Computed values

- tetragonal ZnGeAs2(110) deposited on tetragonal ZnSiAs2(110): HSE06 hybrid DFT (remark: not checked against measurements) valence offset (film less substrate) 0.23 eV, conduction offset (film less substrate) -0.41 eV
- cubic RbHgF3(100) deposited on vacancy-ordered double perovskite Cs2ZrCl6(100): r²SCAN+rVV10 with HSE06 band edges valence offset (film less substrate) 1.01 eV, conduction offset (film less substrate) -1.69 eV